Simulation summary

compound	space group	case	method	result
Zr8N2O3	C2/m	-	r2SCAN+SOC	density of electronic states g(E) within roughly 0.4 eV on either side of the Fermi level 0.403 states/eV per atom
Ti2PdCu2(110) surface	P4/nmm	9.0 Å slab	r²SCAN	work function φ 4.5 eV
CaScSb(001) surface	I4/mmm	16.0 Å slab	LDA	density of electronic states g(E) within roughly 0.2 eV on either side of the Fermi level 1.229 states/eV per atom
HfSn2GeO8	Cm	neutral Hf-on-Sn antisite (Hf_{Sn}) (site 1 of 2), 36 atoms/cell	r2SCANh	calculated width of the largest electronic gap close to E_F 4.295 eV; calculated HOMO-LUMO energy gap ΔE_HL 4.295 eV